Task: estimate the PBEsol ΔSCF on r2SCAN+rVV10 geometries result for an O atom (bonded to C, and to Ga of the surface) of intact adsorbed HCOOH on GaN(10-10) (clean surface) (coverage 1.01 per nm²) (remark: its lab check passed, but had no case like this; at best metastable, as a reacted form is lower).
Answer: O 1s binding energy (referenced to the vacuum level of the adsorbate-free surface, calibrated to one measured line) 535.54 eV

Q: What does r2SCAN on r2SCAN+rVV10 geometries give for an N atom (bonded to 2 C and Hf, and to Zn of the surface; one of 2 alike) of intact adsorbed Hf(NMe2)4 on hydroxylated wurtzite ZnO(0001) surface with 5.6 OH per nm² in bridge sites (coverage 0.92 per nm²) (remark: the slab has an unscreened polarization field; a bond of the surface opens)?
A: The N Bader charge (ground state) is -1.26 e, the Bader charge of N with the core hole (hole charge included) is -1.20 e and the core-hole-induced increase in the adsorbate's Bader electron count (overestimates CT) is 0.23.

Task: estimate the HSE06 result for Si-vacancy-assisted migration of Si-site As in 3C-SiC (F-43m) (path: the lowest for long-range travel, charge 0) (remark: not checked against measurements).
Answer: activation energy for migration 4.90 eV

Q: What does RPBE//rev-vdW-DF2 give for the reaction N2H4* → 2 NH2* on Rh(111) precovered with 1.3 (Cp) per nm² (1.57 nm² cell) (remark: not checked against measurements)?
A: The energy of reaction with all species adsorbed separately is -1.30 eV.

Q: What does r2SCAN give for the vacancy–C complex (V_O–C_Al) in alpha-Al2O3 (R-3c) (net spin 0 μB at charge +3 and 1 μB at charge +2, in a metastable form at charge +2) (remark: it has rearranged away from the named sites; one charge is never the lowest (negative U); an unsure charge correction; this method missed its lab check)?
A: The (3+/2+) triple donor level above the valence band is 3.16 eV and the (3+/2+) triple donor level below the conduction band is 3.99 eV.

Q: What does r2SCAN give for an O atom (bonded to 3 In and 1 Zn at 2.05 to 2.34 Å) in amorphous ternary oxide containing indium and zinc in a mole ratio of 2 to 1 (defect-free, quenched sample 8) (remark: such values missed their lab check; a learned potential made the glass)?
A: The ¹⁷O quadrupolar coupling constant C_Q is -3.52 MHz and the η (EFG) is 0.30.

Task: estimate the ωB97M-V/C-PCM//B3LYP-D4 result for the aqueous cleavage of the Si-N bond of Si(NH2)2(OH)-NHSiH3 (a cluster model of silicon nitride) by H3PO4 with H3O⁺ (3 further explicit waters, etchant at 1 mol/L, its parts already together, associative path) (remark: this method missed its lab check).
Answer: free energy of adduct intermediate IM3 with respect to the isolated reactants at 25 °C -70.0 kJ mol⁻¹

Task: estimate the G0W0@ωB97X-D3(BJ)//ωB97X-D3(BJ) result for gaseous Hf(SiMe3)(OMe)3 (name: trimethoxo(trimethylsilyl)hafnium) (remark: not checked against measurements).
Answer: IE of occupied level 1, numbered from the top with degenerate levels merged 7.8 eV, IE of occupied level 2, numbered from the top with degenerate levels merged 10.2 eV, IE of occupied level 3, numbered from the top with degenerate levels merged 10.3 eV, IE of occupied level 4, numbered from the top with degenerate levels merged 10.7 eV, IE of occupied level 5, numbered from the top with degenerate levels merged 11.2 eV and IE of occupied level 6, numbered from the top with degenerate levels merged 13.1 eV